Calculated properties

formula & system & functional & remark & stable charge across the gap of bixbyite In2O3 [e] \\
\hline
H at an interstitial site near the interface between (001)-oriented bixbyite In$_{2}$O$_{3}$ and an amorphous Al$_{2}$O$_{3}$ overlayer & 2.6 Å into the bixbyite In2O3 from interface 2, bonded to 1 O at charge +1, bonded to 1 Al + 1 In at charge -1 & r²SCAN & one site in one model; shallow levels aren't counted & 1 \\